At the PBE level, In-site Mg (Mg_In) in CuAu-ordered In₀.₅Ga₀.₅P (P-4m2) (1 of 8 replaced) (remark: doubtful) shows an energy of substitution of 0.08 eV.